Compound & Case & Method & Remark & Result \\
\hline
reaction Al(CH3)2(Cp)* → Al(CH3)(Cp)* + CH3* on Al-terminated θ-CuAl2(001) & - & optB88-vdW//rev-vdW-DF2 & this method puts whole depositions too far uphill; a bond is so stretched that an adsorbate may be little more than its pieces & ΔE$_r$ (each adsorbed species calculated separately) -0.36 eV \\
reaction Si(CH3)2(N(C(CH3)(NCH3))(CH3))* → Si(CH3)(N(C(CH3)(NCH3))(CH3))* + CH3* on Ir(111) & - & RPBE//rev-vdW-DF2 & not checked against measurements & ΔE$_r$ (each adsorbed species calculated separately) -0.50 eV \\
the reaction NbH2(Cp)* → NbH(Cp)* + H* on Si-terminated NbSi2(10-12) & - & r²SCAN+rVV10//rev-vdW-DF2 & this method puts whole depositions too far uphill; the surface itself rearranges & ΔE$_r$ (each adsorbed species calculated separately) -0.32 eV \\
fluorinated bixbyite In$_2$O$_3$(111) slab with a bridging F surface density of 3.4 nm⁻² & etch step *InF2 + HCl(g) → *InF2-Cl + H (on 1 O) (HCl splitting its H-Cl bond), simulation cell of 1.78 nm² & r²SCAN+rVV10 & not checked against measurements & reaction energy ΔE$_r$ (product relative to isolated reactants) -1.40 eV \\
reaction Ni(Me-amd)* + H* → Ni* + HMe-amd* on Ni(111) & HMe-amd: N,N'-dimethylacetamidine, Me-amd: N,N'-dimethylacetamidinate & r²SCAN+rVV10//rev-vdW-DF2 & this method puts whole depositions too far uphill & ΔE$_r$ (each adsorbed species calculated separately) 0.63 eV \\
reaction Al(CH3CH(CH2)CH3)(Cp)* → Al(Cp)* + CH3CH(CH2)CH3* on Al-terminated γ-TiAl(110) & - & rev-vdW-DF2 & this method puts whole depositions too far uphill & ΔE$_r$ (each adsorbed species calculated separately) 0.00 eV \\
reaction star-C4* → CCC* + C* on Ru/Si-terminated CsCl-type RuSi(110) & star-C4: three bare carbon atoms around a fourth & RPBE//rev-vdW-DF2 & not checked against measurements & ΔE$_r$ (each adsorbed species calculated separately) 0.12 eV \\
H-covered Si(001)-2×1, strained by −1.5% in its plane & reaction Ge (second layer) + Si (top layer) → Ge (top layer) + Si (second layer) (direct exchange between the top two layers; the two bonded atoms swap places directly, with no adatom or vacancy to help), 2.29 nm² cell & rev-vdW-DF2//r²SCAN+rVV10 & not checked against measurements & reaction energy ΔE 0.09 eV \\
the reaction MoCl5* + Zn* → MoCl4* + ZnCl* on Mo(110) & - & r²SCAN+rVV10//rev-vdW-DF2 & this method puts whole depositions too far uphill & ΔE$_r$ (each adsorbed species calculated separately) -0.68 eV \\
non-crystalline Al$_2$O$_3$ with 7.2 surface OH groups per square nanometer & reaction Mo(cht)(CO)3 → Mo(cht)(CO)2* + CO (Mo(cht)(CO)3 = tricarbonyl(cycloheptatriene)molybdenum) at a full inhibitor layer of bis(dimethylamino)dimethylsilane (bound by SiMe2(NMe2)2 + H* → SiC4H12N* + C2H7N; 1.8 per nm²), A = 1.11 nm² per cell & rev-vdW-DF2//r²SCAN+rVV10 & not checked against measurements; one patch of a glass that a learned potential made; the slab has a lower form & reaction energy from the separated reactants to the separated products 1.96 eV \\
otherwise chlorine-covered silicon (001)-(2×1) surface & reaction Cl* + H* → HCl(g) (recombinative desorption) at the two atoms of one dimer (Si-Cl and Si-H), A = 2.36 nm² per surface cell & r²SCAN+rVV10 & not checked against measurements & overall reaction energy, products separated 3.04 eV; E$_{rxn}$, adsorbed final state, no desorption 2.48 eV; E$_{des}$ of the gaseous product 0.56 eV \\
reaction SiF* + H* → HF* + Si* on Si-terminated MnP-type RhSi(011) (axes b < a < c) & - & RPBE//rev-vdW-DF2 & not checked against measurements & ΔE$_r$ (each adsorbed species calculated separately) 1.22 eV \\
non-crystalline SiO$_2$ with 4.1 surface OH groups per square nanometer & reaction [C7H17NO2Si]H* + Hf(NMe2)4 → [C7H17NO2Si]Hf(NMe2)3* + HNMe2 (Hf(NMe2)4 = tetrakis(dimethylamido)hafnium) at a full inhibitor layer of (3-aminopropyl)triethoxysilane (bound by APTES + H* → SiC7H18NO2* + C2H6O; 1.4 per nm²), less one molecule per cell,, A = 1.45 nm² per cell & HSE06-D3(BJ)//r²SCAN+rVV10 & not checked against measurements; one patch of a glass that a learned potential made; other bonds change too; the slab has a lower form & ΔE, separated reactants → adsorbed products -0.87 eV; reaction energy from the separated reactants to the separated products -0.25 eV \\
Hf(NH)I3* → Hf(HI)NI2* on Hf/N-terminated HfN(100) & - & optB88-vdW//rev-vdW-DF2 & this method puts whole depositions too far uphill; the program warned about an electronic state & ΔE$_r$ (each adsorbed species calculated separately) 3.04 eV \\
bare TiN(100) surface & reaction WF6 → WF5* + F* at a full inhibitor layer of butanethiol (bound by BuSH → C4H9S* + ½ H2; 5.6 per nm²), A = 1.78 nm² per cell & optB88-vdW//r²SCAN+rVV10 & not checked against measurements; other bonds change too; the inhibitors move aside, over an unknown barrier; the reference layer relaxed to a lower form & ΔE, separated reactants → adsorbed products -0.09 eV \\
CH$_2$N(a) → HCN(a) + H(a) on the Al-terminated (110) face of Al$_3$Ti & - & rev-vdW-DF2 & not checked against measurements & ΔE$_r$ (each adsorbed species calculated separately) 0.63 eV \\
clean (0001) surface of ruthenium & reaction HfCl4 → HfCl3* + Cl* at a full inhibitor layer of 1,2,4-triazole (bound by triazole → C2H3N3*; 3.8 per nm²), A = 1.57 nm² per cell & r²SCAN+rVV10 & not checked against measurements; the inhibitors move aside, over an unknown barrier & ΔE, separated reactants → adsorbed products -2.39 eV \\
the reaction AlH(CH3)2Cl* + TaCl4* → Al(CH3)2Cl* + TaHCl4* on Al-terminated Al3Ta(110) & - & RPBE//rev-vdW-DF2 & this method puts whole depositions too far uphill; the program warned about an electronic state & ΔE$_r$ (each adsorbed species calculated separately) 0.34 eV \\
amorphous WO3 with 4.1 OH per nm² (a model of tungsten's native oxide) & reaction O-H* + butanal → O-(butanal·H)*, 1.46 nm² cell & optB88-vdW//r²SCAN+rVV10 & not checked against measurements; one patch of a glass that a learned potential made & ΔE, separated reactants → adsorbed products -0.77 eV \\
reaction Ti(N(CH3)2)2Cl* → Ti(N(CH3)2)2* + Cl* on Si-terminated C49-TiSi2(021) (axes a < c < b) & - & RPBE//rev-vdW-DF2 & this method puts whole depositions too far uphill & ΔE$_r$ (each adsorbed species calculated separately) -0.08 eV \\
Mo(CO)6* → Mo(CO)5* + CO* on the Si-terminated (10-11) surface of hexagonal MoSi2 & - & optB88-vdW//rev-vdW-DF2 & this method puts whole depositions too far uphill; the surface itself rearranges & ΔE$_r$ (each adsorbed species calculated separately) -1.41 eV \\
clean (111) surface of platinum & reaction MoO2Cl2 → MoO2Cl* + Cl*, A = 1.07 nm² per cell & r²SCAN+rVV10 & not checked against measurements; its electronic state is in doubt & ΔE, separated reactants → adsorbed products -1.91 eV \\
dissociation of MoO$_2$(HCl)(NH)Cl* into MoO$_2$(NH)Cl* and HCl* on Mo/N-terminated β-Mo$_2$N(001) & - & r²SCAN+rVV10//rev-vdW-DF2 & this method puts whole depositions too far uphill; the program warned about an electronic state & ΔE$_r$ (each adsorbed species calculated separately) -0.06 eV \\
otherwise hydrogen-terminated Ge(110) surface & reaction Br* + H* → HBr(g) (recombinative desorption) at two bonded surface atoms (Ge-Br and Sn-H), A = 1.36 nm² per surface cell & HSE06-D3(BJ)//r²SCAN+rVV10 with a CCSD(T) cluster correction & not checked against measurements & overall reaction energy, products separated 1.86 eV; E$_{rxn}$, adsorbed final state, no desorption 1.55 eV; E$_{des}$ of the gaseous product 0.31 eV \\